{"compound": "CaAs2O6 (11-22)", "space_group": "P-31m", "method": "r²SCAN+rVV10", "surface energy σ [J m-2]": 1.12}
{"compound": "wurtzite-kesterite Ag2ZnSiS4 (230)", "method": "DFT (r2SCAN)", "remark": "perhaps lowered by a distortion", "surface energy σ [J m-2]": 0.36}
{"compound": "D022 VPt3 (111)", "method": "DFT (r2SCAN)", "surface energy σ [J m-2]": 2.19}
{"compound": "Cd4TeSe3 (103)", "space_group": "I-42m", "method": "DFT (r2SCAN)", "surface energy σ [J m-2]": 0.47}
{"compound": "AgNiO2 (102)", "space_group": "Pmmn", "method": "DFT (r2SCAN)", "surface energy σ [J m-2]": 1.02}
{"compound": "Li2Hf3Te7", "space_group": "R3", "system": "(0001) surface", "method": "r²SCAN+rVV10", "surface energy σ [J m-2]": 0.25}
{"compound": "Th3C4Sb (112)", "space_group": "I-42m", "method": "r²SCAN+rVV10", "surface energy σ [J m-2]": 0.81}
{"compound": "Y3IrO (010)", "space_group": "Cmcm", "method": "DFT (r2SCAN)", "surface energy σ [J m-2]": 0.88}
{"compound": "GdCu11AlNb3O16 (001)", "space_group": "P1", "method": "DFT (r2SCAN)", "remark": "may be polar", "surface energy σ [J m-2]": 0.76}
{"compound": "Zr5AgIn2 (001)", "space_group": "I4/mcm", "method": "DFT (r2SCAN)", "surface energy σ [J m-2]": 1.45}
{"compound": "LiCaMgSiN3 (110)", "space_group": "C2/m", "method": "DFT (r2SCAN)", "surface energy σ [J m-2]": 1.41}
{"compound": "LaC6N9 (021)", "space_group": "Cmcm", "method": "DFT (r2SCAN)", "surface energy σ [J m-2]": 0.11}